{"compound": "a-InGaZnO (In:Ga:Zn = 1:4:1)", "system": "In atom (bonded to 5 O; to 4 O without the defect; 3.35 Å from the defect) at an O vacancy with one H 3.1 Å away (charge -1; as H on metal; the missing O was bonded to 3 Ga; the metals nearest to the vacant site are Ga at 1.6 Å, Ga at 2.3 Å, Ga at 2.6 Å, Ga at 3.0 Å and Zn at 3.2 Å)", "method": "LAK on r2SCAN geometries", "remark": "such values missed their lab check, which had only other elements; a learned potential made the glass; it may ionize in a larger cell; metals trap two of the electrons, and in HSE06 such forms are almost never as stable as charge +1; includes a lasting rearrangement of the glass", "¹¹⁵In C_Q [MHz]": -133}
{"compound": "diamond cubic Si", "space_group": "Fd-3m", "system": "interstitial Ca, charge 0, spin 1, about C3v symmetry", "method": "DD-PBE0 on HSE06 geometries", "remark": "probably depends on the cell's size", "total net spin on calcium atoms [electrons]": 0.12, "total net spin on silicon atoms [electrons]": 1.88}
{"compound": "amorphous In-Ga oxide (In:Ga = 2:1)", "system": "O atom (bonded to 2 In and 1 Ga; 2.60 Å from the defect) at an O vacancy holding one H (charge -1; as H on metal; the missing O was bonded to 2 In and 1 Ga; nearest metals Ga at 1.6 Å, In at 1.9 Å, In at 2.4 Å, In at 3.1 Å and Ga at 3.1 Å)", "method": "DFT-r2SCAN", "remark": "such values missed their lab check; a learned potential made the glass; metals trap two of the electrons, and in HSE06 such forms are almost never as stable as charge +1; the sign means little, as η is near 1", "NQCC C_Q for ¹⁷O [MHz]": -4.03, "electric-field-gradient (EFG) asymmetry η": 1}
{"compound": "amorphous Si3N4 surface terminated with 4.3 NH2 and 4.3 NH groups per nm²", "system": "band of the umbrella of CH3 bonded to Si (3 modes per cell) at the reacting site after the step N-H* + SiMe3(NMe2) → N-SiMe3* + HNMe2, 1.2 nm² cell", "method": "r2SCAN+rVV10", "remark": "such values missed their lab check in r2SCAN+rVV10; one small patch, and a learned potential made the glass; the product may have lower forms", "intensity-weighted harmonic frequency ΣI_iω_i/ΣI_i [cm-1]": 1255, "harmonic freq. (deuterated, H → D) [cm-1]": 996}
{"compound": "wurtzite GaN", "space_group": "P63mc", "system": "Be on Ga's site next to Zn on Ga's site, net spin 0 μB at charge 0 and 1 μB at charge -1", "method": "DFT-HSE06", "remark": "one charge is never the lowest (negative U); one vibration describes it poorly; from an extrapolated curve; such values missed their lab check", "mean number of phonons emitted (Huang–Rhys factor) on relaxing in charge state 0 from the charge -1 geometry": 13, "mean number of phonons emitted (Huang–Rhys factor) on relaxing in charge state -1 from the charge 0 geometry": 67}
{"compound": "SiH3N(CH3)2 adsorbed on the silicon-terminated (112) face of tetragonal WSi2 already covered with 6.4 bromine atoms per square nanometer", "system": "1.24 nm² cell", "method": "r2SCAN+rVV10//rev-vdW-DF2", "remark": "the same calculation in rev-vdW-DF2 missed its lab check on clean surfaces; the surface itself rearranges; the layer has a lower arrangement that the search missed", "adsorption energy, with more negative values meaning stronger binding [eV]": -0.47}
{"compound": "alpha-quartz germanium oxide", "system": "Au incorporated on the Ge sublattice, with the pure elements as reservoirs", "method": "rev-vdW-DF2 with HSE06 band edges", "remark": "not checked against measurements", "formation energy (EF = Eg/2) [eV]": 7.59, "stable charge state q at midgap EF [e]": -1}
{"compound": "Al(C2H5)F_ads → Al(C2H5)_ads + F_ads on aluminum-terminated Ni2Al3(10-11)", "method": "rev-vdW-DF2", "remark": "this method missed its lab check", "activation energy from the adsorbed reactant [eV]": 0.16}
{"compound": "SiO2 on Si(001)", "system": "Si dangling bond (backed by three Si, a centre of the Pb family) near the interface, 0.9 Å into the Si from interface 1, total charge 0, reaction: Si-F + H2O → Si-OH + HF", "method": "r2SCAN + harmonic transition-state theory", "remark": "one path at one site in one model; the products have a lower arrangement; only H's modes are counted, with one too many at the saddle; no tunnelling; not checked against measurements", "H/D KIE for the reverse step at 125 °C": 1.9, "H/D KIE for the reverse step at 400 °C": 1.5}
{"compound": "hydroxylated (0001) surface of wurtzite ZnO with 5.6 bridging OH groups per nm²", "system": "surface Zn atom (bonded to 4 O; 1.2 Å below the adsorbate-free surface's top heavy atom; one of 2 alike) beside the adsorbed product of the step O-H* + O-InMe2* → (O)2InMe* + CH4 (earlier: InMe3 binds at O-H and loses Me as CH4), coverage 0.92 per nm²", "method": "r2SCAN ΔSCF on r2SCAN+rVV10 geometries", "remark": "its lab check passed, but had no case like this; the slab has an unscreened polarization field; the slab's own field lowers the top's lines by roughly 0.2 eV against the substrate's; the product may have lower forms", "zinc 2p3/2 core-electron binding energy shift (ΔCEBE) from the same level in the substrate [eV]": 0.45, "initial-state Zn 2p3/2 chemical shift referenced to the substrate signal [eV]": 0.32}
{"compound": "amorphous In-Zn oxide (In:Zn = 1:2)", "system": "O atom (bonded to 1 In and 3 Zn; 3.42 Å from the defect) at interstitial H (charge -1; as a hydroxyl; nearest metals Zn at 2.2 Å, Zn at 2.4 Å, Zn at 2.5 Å, Zn at 2.5 Å and Zn at 2.6 Å)", "method": "HSE06 on r2SCAN geometries", "remark": "such values missed their lab check; a learned potential made the glass; it may ionize in a larger cell; metals trap two of the electrons, and in HSE06 such forms are almost never as stable as charge +1; includes a lasting rearrangement of the glass", "NQCC C_Q for ¹⁷O [MHz]": -2.57}
{"compound": "tin (Sn)", "space_group": "I41/amd, tetragonal", "system": "white-tin-type structure, in shear on (010) along [100], other stresses relaxed", "method": "DFT-r2SCAN", "volume strain εV under 1.4% applied shear strain [%]": 0.0, "volume strain εV under 3.5% applied shear strain [%]": 0.0, "volume strain εV under 7% applied shear strain [%]": 0.1, "volume strain εV under 10.5% applied shear strain [%]": 0.2, "volume strain εV under 12.2% applied shear strain [%]": 0.3, "volume strain εV under 14% applied shear strain [%]": 0.4}
{"compound": "aqueous etch step in which H3PO4 breaks the Si-N bond of SiF2-NH in silicon nitride modeled as the ring cluster SiF2NH(SiH2NH)3", "system": "3 further explicit waters, etchant at 1 mol/L, an alternative to the lowest path found, associative path", "method": "r2SCAN-D4/SMD//B3LYP-D4", "remark": "this method missed its lab check; ωB97M-V's Si-N barriers are far below those from measured etch rates", "Gibbs free energy barrier at 25 °C (largest rise from the reactants or any preceding minimum) [kJ/mol]": 41.6}
{"compound": "aqueous cleavage of the Si-O bond of Si(OH)2-O in the ring Si(OH)2O(SiH2O)4 (a cluster model of SiO2) by HF with H3PO4", "system": "3 further explicit waters, etchant at 1 mol/L, its parts already together, associative path", "method": "ωB97M-V/SMD//B3LYP-D4", "remark": "this method missed its lab check", "electronic energy of the product complex relative to the isolated reactants [kJ/mol]": -64.3}
{"compound": "adsorbed CH3CCHCCH3 → adsorbed CH3CCHCCH2 + adsorbed H on θ-CuAl2(101) with Al/Cu termination", "method": "rev-vdW-DF2", "remark": "this method missed its lab check; the surface itself rearranges", "activation energy from the adsorbed reactant [eV]": 0.98}
{"compound": "CHCHCCH* dissociation into C2H2* and CHC* on the Hf/N-terminated HfN(100) surface", "method": "harmonic transition-state theory on rev-vdW-DF2", "remark": "this method missed its lab check on barriers", "log10 k_fwd (s⁻¹) at 200 °C": -0.3, "log10 k_fwd (s⁻¹) at 300 °C": 2.1, "log10 k_fwd (s⁻¹) at 400 °C": 3.8, "log10 of the reverse rate coefficient in s⁻¹ per surface site at 300 °C, for unit coverages of the reacting species": 7.3}
{"compound": "a-InGaZnO (In:Ga:Zn = 2:1:2)", "system": "Zn atom (bonded to 4 O; 2.38 Å from the defect) at interstitial H (charge +1; as a hydroxyl; nearest metals Zn at 2.4 Å, In at 2.7 Å, In at 2.7 Å, In at 2.8 Å and Zn at 2.9 Å)", "method": "DFT-r2SCAN", "remark": "such values missed their lab check; a learned potential made the glass", "⁶⁷Zn quadrupolar coupling constant C_Q [MHz]": 24.7, "electric-field-gradient (EFG) asymmetry η": 0.32}
{"compound": "(101)-oriented alpha-cristobalite SiO2 with 4.9 Q3 Si-OH surface sites per nm²", "system": "band of the O-H stretch of weakly hydrogen-bonded OH bonded to Si (the higher in wavenumber of 2 such; 2 modes per cell) at the reacting site before the step O-H* + HfCp(NMe2)3 → O-Hf(NMe2)3* + CpH, 1.6 nm² cell", "method": "r2SCAN+rVV10", "remark": "such values missed their lab check in r2SCAN+rVV10", "intensity-weighted harmonic frequency ΣI_iω_i/ΣI_i [cm-1]": 3773, "harmonic freq. (deuterated, H → D) [cm-1]": 2747}
{"compound": "amorphous Ta3N5 with one added In atom", "system": "charge +3, Fermi level at mid-gap, mean over cells' lowest sites", "method": "HSE06 on r2SCAN geometries", "remark": "not checked against measurements; a learned potential made the glass", "solution energy referenced to the isolated In atom [eV]": -3.88}
{"compound": "single Sb adatom at a densely packed step edge of V(110)", "method": "DFT-PBEsol", "remark": "the same calculation in r2SCAN+rVV10 missed its lab check on barriers", "Ed on the upper terrace (hop mechanism) [eV]": 0.118, "hop barrier for an adatom attached at the step's foot, moving along the step [eV]": 0.431, "interlayer hopping barrier Ea, upper step edge → lower terrace [eV]": 1.136, "EES (hopping), descent saddle relative to terrace saddle [eV]": 0.985, "descent saddle-point energy for the exchange mechanism, relative to the upper-edge adsorption site [eV]": 0.292, "step-edge (Ehrlich–Schwoebel) barrier for interlayer exchange, descent saddle minus terrace saddle [eV]": 0.141}
{"compound": "H at an interstitial site in amorphous Ga-Zn oxide (Ga:Zn = 1:2 at. ratio)", "system": "charge -1, with H bonded to Zn at 1.70 Å, Ga at 1.72 Å, and 2.50 Å from the nearest O", "method": "DFT-r2SCAN", "remark": "a learned potential made the glass; this method's wavenumbers just missed their lab check", "highest hydrogen mode frequency, harmonic [cm-1]": 1568, "QB(H) [e]": -0.47}
{"compound": "sublimation Al2(NHtBu)2(NMe2)4(s) → Al2(NHtBu)2(NMe2)4(g)", "system": "molecular crystal, space group P21/c, 2 formula units per primitive cell", "method": "rev-vdW-DF2", "remark": "this method missed its lab check on differences between like compounds; this functional's sublimation energies depend on the pseudopotentials", "sublimation enthalpy ΔH_sub at 298 K [kJ/mol]": 132.5}
{"compound": "MgCl2(10-14)", "system": "reaction Mg(SCH3)* + Cl* + CH3SH(g) → Mg(SCH3)2* + HCl(g) at a top Mg atom (originally bonded to 5 Cl), 1.56 nm² cell", "method": "RPBE//r2SCAN+rVV10", "remark": "not checked against measurements", "reaction energy of ligand uptake [eV]": 0.98}
{"compound": "Zr diffusion in bulk fcc Cu", "method": "RPBE", "remark": "the same calculation in r2SCAN missed its lab check", "migration energy of the Zr–vacancy pair on Cu sites [eV]": 0.58}
{"compound": "m-zirconium oxide", "system": "complex of Ta incorporated on the Zr sublattice and Ca incorporated on the Zr sublattice, charge 0, spin 1/2, about C1 symmetry, nucleus: Ta with 7 O at 1.85 to 2.27 Å, part of the defect, 4.4 Å from the atom with the most spin", "method": "DFT-HSE06", "remark": "transition-metal guests' couplings missed their lab check; this charge is never the stable one; the PAW potential made test molecules' isotropic parts too large; the isotropic part lacks core polarization; in a test radical the isotropic part was over 25% off the all-electron value", "principal ¹⁸¹Ta HFCC (lowest in magnitude) [MHz]": 0.07, "principal ¹⁸¹Ta HFCC (second largest in magnitude) [MHz]": 0.12, "largest-magnitude principal value of A(¹⁸¹Ta) [MHz]": -0.17}
{"compound": "rhombohedral antimony tritelluride", "space_group": "R-3m, rhombohedral", "system": "W interstitial, in the growth that favours it most, with chemical potentials relative to the elements of 0 eV for W", "method": "r2SCAN+rVV10 with HSE06 band edges", "remark": "an unsure finite-size correction; a lower state may be missing; not checked against measurements", "defect formation energy ΔHD,q (q = +1, EF = EV) [eV]": 3.10, "defect formation energy ΔHD,q (q = 0, EF = EV) [eV]": 2.88, "defect formation energy ΔHD,q (q = -1, EF = EV) [eV]": 3.39}
{"compound": "4H-silicon carbide", "system": "complex of Ga incorporated on the Si sublattice and a C-on-Si antisite, 4H polytype, charge 0, spin 1/2, on the hexagonal site of Si and the quasi-cubic site of Si, about Cs symmetry", "method": "r2SCAN on HSE06 geometries", "total net spin on carbon atoms [electrons]": 0.92, "total net spin on gallium atoms [electrons]": 0.04, "total net spin on silicon atoms [electrons]": 0.03}
{"compound": "HfO2(001) (monoclinic, aminated, 3.8 bridging NH2 + 3.8 bridging OH per nm²)", "system": "F atom (bonded to 2 Hf of the surface) of reacted hexafluorobutadiene (split into C4F5 (on O) and F (on Hf)), coverage 0.95 per nm²", "method": "HSE06 ΔSCF on r2SCAN+rVV10 geometries", "remark": "its lab check passed, but had no case like this; the surface is metastable, as it has a lower form; other products may be lower", "F 1s core-level binding energy (CLBE, from the surface's pre-adsorption vacuum level, aligned to one measured peak) [eV]": 689.39}
{"compound": "amorphous In-Ga-Zn oxide (In:Ga:Zn = 5:1:3)", "system": "O atom (bonded to 2 In and 2 Zn; 3.98 Å from the defect) at interstitial H (charge -1; as a hydroxyl; nearest metals In at 2.5 Å, In at 2.5 Å, Zn at 2.5 Å, In at 2.6 Å and In at 2.7 Å)", "method": "LAK on r2SCAN geometries", "remark": "such values missed their lab check; a learned potential made the glass; it may ionize in a larger cell; metals trap two of the electrons, and in HSE06 such forms are almost never as stable as charge +1; includes a lasting rearrangement of the glass", "NQCC C_Q for ¹⁷O [MHz]": 2.15}
{"compound": "dissociation of adsorbed Al(N(CH3)2)(cyclopentadienyl) into adsorbed Al(N(CH3)2) and adsorbed cyclopentadienyl on the Al-terminated (100) surface of NiAl", "method": "rev-vdW-DF2", "remark": "this method puts whole depositions too far uphill; an adsorbate's ring lies on the surface, and has nearly left its metal", "ΔrE for separately adsorbed species [eV]": -0.37}
{"compound": "reaction Co(tmeda)Cl2* → CoCl2* + tmeda* on Co/Si-terminated CoSi(100) precovered with 20.5 Co per nm²", "system": "1.56 nm² cell, tmeda: tetramethylethylenediamine", "method": "optB88-vdW//rev-vdW-DF2", "remark": "the same calculation in rev-vdW-DF2 missed its lab check on clean surfaces' barriers; only an estimate, as no saddle converged", "transition-state energy referenced to the vapour-phase reactant [eV]": -3.01}
{"compound": "Ta2N", "space_group": "P-31m", "system": "P migration by the interstitial mechanism, at rest P takes a site of N and pushes that atom out, in the fastest direction, within the (001) plane", "method": "PBEsol + harmonic transition-state theory on rescaled r2SCAN geometries and vibrations", "remark": "not checked against measurements; the lowest interstitial has a host atom off its site, which may take a high barrier to reach; in the undisturbed crystal it would dissolve less, bind to vacancies more strongly and perhaps move faster; one saddle of the network is mostly a move of host atoms, with an assumed prefactor; reaching this path from the most stable site may cost more", "log10 of the diffusion coefficient in m²/s at 100 °C": -42.0, "log10 of the diffusion coefficient in m²/s at 400 °C": -26.3, "log10 of the diffusion coefficient in m²/s at 800 °C": -19.0, "apparent activation energy of the diffusion coefficient at 400 °C [eV]": 2.61, "log₁₀ of the diffusivity prefactor in m²/s at 400 °C": -6.7}